Calculated properties

PBEsol gives HfZrGeSnO8 in I-4 an enthalpy of formation of -2.61 eV per atom. Stillinger-Weber (force field) gives Cd₄SeTe₃ in I-42m a V/N of 32.3 Å3/atom. r2SCAN gives GeSi₃O₈ in P3m1 (remark: doubtful) a hole effective mass m_h* harmonically averaged over directions of 1.768 m0. PW91 gives CsKRuF₆ in F-43m a net spin moment of 0.22 μ_B/atom.